We ran LAK on r2SCAN geometries on In2O3 (Ia-3) with Br on 4.17% of the O sites (1.9×10²¹ cm⁻³) (periodic array of neutral dopants, at the undoped r2SCAN lattice, no spin-orbit coupling) (remark: not checked against measurements) and found that its Fermi level position with respect to the conduction band edge (EF − Ec) is 1.635 eV. We ran LC-ωPBE-D3(BJ)/SMD//B3LYP-D4 on the aqueous cleavage of the Si-O bond of Si(OSiH3)(OH)2-OH (a cluster model of SiO2) by OH⁻ (3 further explicit waters, etchant at 1 mol/L, associative path) (remark: this method missed its lab check) and found that its Gibbs free energy barrier at 25 °C (largest rise from the reactants or any preceding minimum) is 58.3 kJ mol⁻¹ and its log10(k_Eyring/s⁻¹) per bond at 25 °C with 1 mol/L etchant is 2.6. When the band of the O-H stretch of weakly hydrogen-bonded OH bonded to Si (the higher in wavenumber of 2 such; 2 modes per cell) at the reacting site before the step O-H* + SiH3(NiPr2) → O-SiH3* + HNiPr2 on alpha-cristobalite SiO2 (101) surface carrying 4.9 × 10¹⁴ single silanols/cm² (in-plane cell area of 1.6 nm²) is calculated with DFT (PBEsol) (remark: such values missed their lab check in r2SCAN+rVV10), the harmonic vibrational frequency (intensity-weighted average) is 3588 1/cm. When ZnO (wurtzite), Na content 8.33% and In content 8.33% of cation sites (zero stress, single Zn40Na4In4O48 SQS, homogeneous polarization switching via the nonpolar h-BN-like phase) is calculated with r2SCAN+rVV10, the mean anion displacement relative to the cations is 1.175 Å and the path-averaged effective charge of an anion is -2.01 e. When Pca2₁ ZrO2 with La on 12.5% and Mo on 6.25% of the cation sites (zero stress, single Zr26La4Mo2O64 SQS, homogeneous polarization switching via Pbcm, O ions crossing the cation planes) is calculated with r2SCAN+rVV10, the mean anion displacement relative to the cations is 0.821 Å and the path-averaged effective charge of an anion is -2.02 e. When polar orthorhombic (Pca21) ZrO2 with Na on 6.25% of the cation sites and compensating vacancies on 4.69% of the O sites (stress-free, one quasi-random Zr30Na2O61 cell, single domain, axis 1 the long one and 3 along the polarization as counted from fluorite) is calculated with r2SCAN+rVV10 (remark: not checked against measurements), the 33 component of the piezoelectric stress tensor e is -0.80 C m⁻², the 31 component of the piezoelectric stress tensor e is -0.60 C m⁻², the 32 component of the piezoelectric stress tensor e is -1.46 C m⁻², the 15 component of the piezoelectric stress tensor e is 0.06 C m⁻² and the 24 component of the piezoelectric stress tensor e is 0.62 C m⁻². When the reaction Rh(acac)2* + H* → Rh(acac)* + Hacac* on Al/Rh-terminated RhAl(110) (Hacac: acetylacetone (enol), acac: acetylacetonate) is calculated with harmonic transition-state theory on rev-vdW-DF2 (remark: this method missed its lab check on barriers; the saddle is only one stage's, and another may be higher; a lower path, on which other bonds change too, may exist; the barrier may be far too high, as the path may not begin at the reactant's lowest pose; DFT didn't follow the whole path), the log10 of the forward rate constant in s⁻¹ at 300 °C, per site at unit coverages is -0.9, the log10 of the forward rate constant in s⁻¹ at 400 °C, per site at unit coverages is 1.3 and the base-10 logarithm of the per-site reverse rate constant in s⁻¹ at 300 °C and unit coverages is 1.3. When N on O's site near the interface of amorphous HfO2 on amorphous InGa3Zn2O8 (0.1 Å into the amorphous InGa3Zn2O8 from interface 1, at a site bonded to 2 Hf + 1 In) is calculated with DFT (r2SCAN) (remark: one site in one model; one charge is only metastable; the glass itself may hold the carrier; includes a wider rearrangement of the stack; not converged with the cell's size; its depth differs with its charge; the same calculation in HSE06 missed its lab check), the (+2/+1) charge transition level above the a-InGa3Zn2O8 VBM is 2.45 eV and the (+1/0) charge transition level above the a-InGa3Zn2O8 VBM is 2.39 eV. When the recoil ejection of N from the surface of TiN(111), with a full layer of O in the places of the next N (PKA: N with 6 N–Ti bonds to the surface, depth from topmost atom: 2.18 Å, direction: outward normal, cell: 0.93 nm², temperature: 0 K) is calculated with PBEsol on r2SCAN geometries (remark: not checked against measurements), the energy required to fully detach neutral N without re-optimisation of any atomic positions is 8.66 eV. We ran r2SCAN+rVV10 on rescaled r2SCAN geometries on the bound Cl–vacancy pair, with the vacancy on the B site, in hexagonal TaB2 (tantalum diboride) (P6/mmm) (remark: not checked against measurements; the real crystal is probably full of vacancies, unlike this ideal one; the small cell strains the interstitial, raising its energy) and found that its log10 of the vacancy concentration per host atom required to trap 50% of the Cl at 100 °C is -34.3, its log10 of the vacancy concentration per host atom required to trap 50% of the Cl at 400 °C is -19.4 and its log10 of the vacancy concentration per host atom required to trap 50% of the Cl at 800 °C is -12.6. We ran rev-vdW-DF2 on the band of the bend of SiH bonded to three Si (4 modes per cell) beside the reacting site before the step PH3(g) → PH2* + H* (at two bonded surface atoms (bare Si and bare Si)) on otherwise hydrogen-covered silicon (110) face (in-plane cell area of 1.3 nm²) (remark: not checked against measurements) and found that its IR intensity per cell with the field normal to the surface is 2.3 km/mol. When the band of the antisymmetric C-H stretch of CH3 bonded to Si (2 modes per cell) at the reacting site after the step SiHMe3 → SiMe3* + H* on bare Ru(0001) surface (in-plane cell area of 1.0 nm²) is calculated with DFT (PBEsol) (remark: such values missed their lab check in r2SCAN+rVV10; the product may have lower forms), the harmonic vibrational frequency (intensity-weighted average) is 3036 1/cm. We ran r2SCAN on HSE06 geometries on Mn on Ga's site next to a vacancy of Ga in wurtzite GaN (P63mc) (charge 0, spin 5/2, about Cs symmetry, nucleus: Mn with 4 N at 1.72 to 1.98 Å, part of the defect and with the most spin) (remark: may be spin-contaminated) and found that its spin density integrated over the atom's Voronoi cell is 2.963 electrons. When PF* + * → F* + P* on Si-terminated Mo5Si3(110), with * a surface site is calculated with optB88-vdW//rev-vdW-DF2 (remark: not checked against measurements), the reaction energy relative to isolated adsorbed species, without coadsorbate interactions is -1.08 eV. When an Al atom (bonded to 3 N, and to O of the surface) of intact adsorbed Al(NMe2)3 on 0.25 ML O(fcc)/Ir(111)-(2×2) (surface coverage 0.98 nm⁻²) is calculated with PBEsol ΔSCF on r2SCAN+rVV10 geometries (remark: its lab check passed, but had no case like this; its calibration, in a metal, may not carry over), the BE(Al 2p3/2) relative to the Fermi edge with single-line experimental calibration is 73.12 eV. We ran transition-state theory on rev-vdW-DF2//r2SCAN+rVV10 on the reaction N2H4 → NHNH2* + H* (dissociative adsorption) on clean m-HfO2(-111) (in-plane supercell area of 1.31 nm²) (remark: r2SCAN+rVV10 missed its lab check on barriers; a higher saddle may lie on the way) and found that its log_10 k(100 °C) for barrier crossing by the adsorbed reactant (k in s⁻¹) is 2.7, its log_10 k(200 °C) for barrier crossing by the adsorbed reactant (k in s⁻¹) is 4.9, its log_10 k(300 °C) for barrier crossing by the adsorbed reactant (k in s⁻¹) is 6.3 and its log_10 k(400 °C) for barrier crossing by the adsorbed reactant (k in s⁻¹) is 7.3. When N/Nb(110) (single adatom) is calculated with RPBE (remark: the same calculation in r2SCAN+rVV10 missed its lab check on barriers), the hopping diffusion barrier E_hop along the lowest-barrier direction is 1.040 eV. When a Ge•(Si₂Ge) dangling bond near the relaxed Si0.5Ge0.5(001)/SiO2 boundary (0.5 Å into the Si0.5Ge0.5 from interface 2, total charge 0, reaction: Ge• + NH3 → Ge-NH2 + H) is calculated with hybrid DFT (HSE06) (remark: one path at one site in one model; the bonds that change differ from those named; the released atom ends up bonded, not free; not checked against measurements), the relative energy of the transition state (zero: separated neutral dangling bond and NH3 gas molecule) is 1.19 eV and the energy change from the isolated neutral dangling bond and gaseous NH3 to the final state is 0.75 eV. We ran PBEsol on r2SCAN geometries on Hf on Mo's site in Mo3Si (Pm-3n) (rich limits set by the pure elements or spontaneous vacancies, ignoring other compounds) (remark: not checked against measurements) and found that its solution energy of Hf under Mo-rich conditions, relative to bulk Hf is -0.10 eV and its solution energy of Hf under Si-rich conditions, relative to bulk Hf is -0.60 eV. When H3O⁺-mediated hydrolytic rupture of the Ti–N bond of the oxidized titanium nitride surface model TiF3-NHTi(OH)3 in aqueous acid (microsolvated by 3 additional H2O, c(etchant) = 1 mol/L, bond hydrolysis) is calculated with ωB97M-V/SMD//B3LYP-D4 (remark: this method missed its lab check; includes the metal's uptake of water; the metal may hold too few waters; forms with a further bridge, which can be much lower, were left out), the complexation free energy at 25 °C (reactant complex minus separated reactants) is -87.6 kJ mol⁻¹, the relative free energy of the transition state with respect to the separated reactants, Ti-N scission and H transfer at 25 °C is -47.6 kJ mol⁻¹ and the ΔGPC relative to isolated reactants (T = 25 °C) is -142.6 kJ mol⁻¹. When a surface Co atom (bonded to 9 Co, and to Mo of the adsorbate; level with the adsorbate-free surface's top heavy atom; one of 2 alike) beside the adsorbed product of the step MoCl3* → MoCl2* + Cl* (earlier: MoCl5 dissociates at its bond to Cl, then the fragment gives Cl to the face) on pristine Co(0001) (surface coverage 1.19 nm⁻²) is calculated with r2SCAN on r2SCAN+rVV10 geometries (remark: the product may have lower forms), the ground-state Bader charge of Co is -0.22 e, the atoms-in-molecules (AIM) charge on Co with the core vacancy present and its charge counted is -0.28 e, the local spin moment ms(Co) in the ground state is 1.31 μB and the local spin magnetic moment on Co in the core-hole state is 0.24 μB. When an α-In2Se3-like In2S3 homobilayer in AcBbA BcCaB registry (bottom layer tetrahedral side up, top layer tetrahedral side down) (biaxial strain ε = -2%, site order: bottom to top, uppercase = anion) is calculated with rev-vdW-DF2 (remark: not checked against measurements; a layer's own planes slip at some shifts, so it may keep its form only by symmetry), the distance from the top atomic plane of the lower layer to the bottom atomic plane of the upper layer is 2.999 Å, the potential step (top vacuum minus bottom vacuum) is -0.1 mV, the ω_shear (rigid layers) is 13.7 1/cm, the interlayer breathing mode of rigid layers is 24.7 1/cm and the average electrostatic potential at the top-layer atoms relative to the bottom-layer atoms is -0.4 mV. When substitutional W on the Ga site plus added H near the a-SiO2/a-InGaZnO4 heterointerface (interface model 2) (in the amorphous InGaZnO4, 6.8 Å away from interface 1) is calculated with hybrid DFT (HSE06) (remark: one site in one model; includes a wider rearrangement of the stack; an unsure charge correction; not checked against measurements), the passivation reaction energy referenced to H2 molecules, with the Fermi level at mid-gap of amorphous InGaZnO4 (negative = exothermic) is -1.71 eV. When adsorbed SiH2Cl2 → adsorbed SiH2Cl + adsorbed Cl on Co/Si-terminated CoSi(100) bearing 3.2 Me-amd ligands per nm² (1.56 nm² cell, Me-amd: N,N'-dimethylacetamidinate) is calculated with r2SCAN+rVV10//rev-vdW-DF2 (remark: the same calculation in rev-vdW-DF2 missed its lab check on clean surfaces' barriers; the layer rearranges into a lower form than its reference; the layer has a lower arrangement that the search missed; the slab's lower magnetic state isn't used), the activation energy of the reverse reaction from the separately adsorbed products is 1.27 eV. When MoO(OH)Cl2* + H* → MoOCl2* + H2O* over the Mo/Si-terminated (110) face of tetragonal MoSi2 is calculated with RPBE//rev-vdW-DF2 (remark: the saddle is only one stage's, and another may be higher; DFT didn't follow the whole path), the Ea relative to separately adsorbed reactants is 1.32 eV. When Cl atom loss from gaseous WCl5(OH) to form WCl4(OH) is calculated with CCSD(T)//ωB97X-D3(BJ) (remark: not checked against measurements; some of this molecule's thresholds have a large triples correction), the dissociation energy at 0 K is 2.07 eV. We ran RPBE on Sb substituting for Si at the coincidence interface of tetragonal WSi2(110) with N-terminated TiN(111) (one solute atom per 0.71 nm², matched at 4:9 surface cells, rotated by 0.2°, TiN strained by 1.2% and 0.4%) (remark: the same calculation in r2SCAN missed its lab check; an idealized interface, with no sites tried inside the TiN; the fracture surfaces are metastable) and found that its change in ideal work of separation per segregant atom, Rice-Wang thermodynamic model, segregant on the TiN fracture surface (negative if embrittling) is -0.13 eV. When a single oxygen vacancy near the interface between (100)-oriented orthorhombic HfO2 and the amorphous SiO2 beneath it (1.8 Å into orthorhombic HfO2 from interface 2, site bonded to 3 Hf) is calculated with TASK (remark: one site in one model; shallow levels aren't counted), the stable charge state (EF at VBM of orthorhombic HfO2) is 2 e and the stable charge q for EF at the CBM of orthorhombic HfO2 is -2 e. We ran r2SCAN on HSE06 geometries on a defect pair of a Li-for-Zn substitution and a W-for-In substitution in monoclinic InGaZnO4 (IGZO) (P2/m) (Ga and Zn ordered in rows, charge +1, spin 1/2, on the In site with 6 O at a mean 2.19 Å, about C1 symmetry, nucleus: O with 1 W at 2.00 Å, 1 Zn at 2.06 Å and 2 In at 2.22 to 2.24 Å, 2.0 Å from the atom with the most spin) (remark: sensitive to the k-mesh) and found that its oxygen-17 quadrupole coupling constant (QCC) is -0.81 MHz and its spin density integrated over the atom's Voronoi cell is 0.047 electrons. We ran HISS on a V_N–2H complex near the interface of Si3N4 on the polar GaN faces (1.4 Å deep in GaN, interface 1, Ga-face (0001) GaN/Si3N4) (remark: one site in one model; its depth differs with its charge; the same calculation in HSE06 missed its lab check) and found that its thermodynamic charge transition level ε(+1/-1) referenced to the GaN valence band maximum is 3.92 eV. When the reaction O-H* + InMe3 → O-InMe2* + CH4 (first ligand exchange) on monoclinic ZrO2(-111) surface, hydroxylated to 2.3 terminal OH nm⁻² and 2.3 bridging OH nm⁻², with 2.3 H2O nm⁻² (A = 1.33 nm² per surface cell) is calculated with ωB97M-V//r2SCAN+rVV10 (remark: r2SCAN+rVV10 missed its lab check on barriers), the saddle-point energy relative to the separated reactants is -0.35 eV and the backward barrier from the adsorbed products is 2.09 eV. We ran HSE06 on r2SCAN geometries on an O atom (bonded to 2 In and 2 Zn; 3.62 Å from the defect) at an O vacancy holding one H (charge -1; as H on metal; the missing O was bonded to 3 In and 2 Zn; nearest metals In at 1.8 Å, Zn at 2.1 Å, In at 2.3 Å, In at 2.8 Å and Zn at 2.9 Å) in amorphous In-Zn oxide (In:Zn = 1:2) (remark: such values missed their lab check; a learned potential made the glass; it may ionize in a larger cell; metals trap two of the electrons, and in HSE06 such forms are almost never as stable as charge +1) and found that its ¹⁷O NMR quadrupolar coupling parameter C_Q is 1.45 MHz.